With r2SCAN+D3(BJ), we obtain for C3Se2 (Cmce) a V/N of 22.7 Å^3/atom.